Simulation summary

r²SCAN predicts that the (010) triclinic Zr3La4O12 surface (space group P-1) (O-terminated, with ZrO beneath, from the bulk band edges) has an ionization potential of 6.33 eV.
HSE06 gives the (001) orthorhombic MnKO4 surface (space group Pnma) (O-terminated, with O and K beneath, from the bulk band edges) an ionization potential of 8.57 eV.
HSE06 predicts that the (20-1) monoclinic Ga2Ca3Ge4O14 surface (space group C2) (O-terminated, with Ge beneath, from the bulk band edges) has an ionization potential of 8.29 eV.
HSE06 gives the (101) tetragonal CoSr2N2 surface (space group I4/mmm) (Sr-terminated, with N beneath, from the bulk band edges) an ionization potential of 2.69 eV.
r²SCAN predicts that the (100) half-Heusler PdYSb surface (terminated by a half layer of Pd, with YSb beneath, from the bulk band edges) has an ionization potential of 3.64 eV.
r²SCAN predicts that the (110) antiperovskite PbCa3O surface (terminated by a half layer of Ca, with CaPbO beneath, from the bulk band edges) has an ionization potential of 1.80 eV.
r2SCAN+rVV10 predicts that the (100) monoclinic C6H4Cl2CuN2S surface (space group P21/m) (terminated by 2 Cl, with C4N2H2S beneath, from the bulk band edges) has an ionization potential of 7.21 eV.
r2SCAN+rVV10 predicts that the (100) monoclinic Ba2P7Br surface (space group P21/m) (Br-terminated, with Ba and 2 P beneath, from the bulk band edges) has an ionization potential of 5.13 eV.
HSE06 predicts that the (101) face of merwinite (MgCa3Si2O8) (Ca-terminated, with Ca2O2 beneath, from the bulk band edges) has an ionization potential of 5.98 eV.
r2SCAN+rVV10 predicts that the (0001) 2H-NbS2 surface (space group P63/mmc) (S-terminated, with Nb beneath, from the bulk band edges) has an ionization potential of 6.32 eV.
HSE06 predicts that the (112) surface of alpha-CsHF2 (space group I4/mcm) (ending in F over Cs2H2F2, from the bulk band edges) has an ionization potential of 8.47 eV.
HSE06 gives the (101) triclinic C10H4O4Pb surface (space group P-1) (O-terminated, with O and C beneath, from the bulk band edges) an ionization potential of 7.32 eV.
r2SCAN+U gives the (100) monoclinic Ca2MnAl2Si3O13H surface (space group P21/m) (Ca-terminated, with O, O and O beneath, from the bulk band edges) an ionization potential of 5.37 eV.
HSE06 gives the (110) surface of Cs2LiVO4 (space group Cmc21) (ending in Cs over O and O, from the bulk band edges) an ionization potential of 5.73 eV.
HSE06 gives the (103) tetragonal ZrHfO4 surface (space group I41md) (terminated by 2 O, with 2 Hf (out of Hf3Zr), 2 O, 2 O and 2 O beneath, from the bulk band edges) an ionization potential of 9.07 eV.
HSE06 predicts that the (011) triclinic C5H10N7NaO2 surface (space group P-1) (terminated by H (out of NaC3H2N), with H (out of CH2), H (out of HN), CO (out of CNO), N, H, N (out of CNO), N (out of HN), CH (out of CH2), NaC3HN (out of NaC3H2N) and HN beneath, from the bulk band edges) has an ionization potential of 7.62 eV.
HSE06 predicts that the (001) tetragonal RhMgSr2O6 surface (space group I4/m) (Sr2O2-terminated, with MgRhO4 beneath, from the bulk band edges) has an ionization potential of 5.30 eV.
HSE06 gives the (102) monoclinic CuSmS2 surface (space group P21/c) (Cu-terminated, with Sm beneath, from the bulk band edges) (remark: 4f levels left out) an ionization potential of 5.22 eV.
r2SCAN+rVV10 gives the (0001) rhombohedral Na2SnO6H6 surface (space group R-3) (terminated by 3 H, with 3 O beneath, from the bulk band edges) an ionization potential of 5.67 eV.
r²SCAN gives the (001) orthorhombic Sn2Pt2VSc surface (space group Pmn21) (terminated by a half layer of Pt, with ScVSn2 beneath, from the bulk band edges) an ionization potential of 4.20 eV.
HSE06 predicts that the (110) tetragonal Rb2CsSiF7 surface (space group P4/mbm) (terminated by a half layer of Cs2F2, with Rb beneath, from the bulk band edges) has an ionization potential of 6.85 eV.
r2SCAN+rVV10 predicts that the (001) monoclinic C4H10N2O10Zn surface (space group C2/c) (H-terminated, with O and H beneath, from the bulk band edges) has an ionization potential of 7.17 eV.
r²SCAN predicts that the (110) monoclinic Rb2AgS3C3N3 surface (space group P21/c) (terminated by a half layer of Ag, with Ag beneath, from the bulk band edges) has an ionization potential of 5.55 eV.
HSE06 gives the (100) surface of K3Ho(PO4)2 (space group P21/m) (ending in half a plane of K over O, from the bulk band edges) (remark: 4f levels left out) an ionization potential of 5.38 eV.